DFT results

TiAuZn₂ (F4̄3m)
functional: DFT-PBEsol
density of states within about 0.2 eV of the Fermi level: 0.490 states/eV per atom
mean Fermi velocity: 4.079 10⁵ m/s
shear modulus (Hill average): 29.75 GPa
Young's modulus (Hill average): 83.26 GPa
elastic constant C11: 145.6 GPa
elastic constant C12: 134.1 GPa

ZrAuZn2 (Fm-3m), (110) surface, 6.7 Å film
functional: TM
density of states within about 0.2 eV of the Fermi level: 0.612 states/eV per atom

PtPb2 (I4/mcm), (100) surface, 13.9 Å film
functional: LDA (VWN)
density of states within about 0.2 eV of the Fermi level: 0.497 states/eV per atom

TaNi₃, (0001) thin film, ~13 Å thick, outermost Ni replaced by Fe
functional: DFT-PBEsol
density of states within about 0.2 eV of the Fermi level: 0.746 states/eV per atom
spin polarisation near the Fermi level: -42.21 %
largest spin moment on one atom: 1.684 μB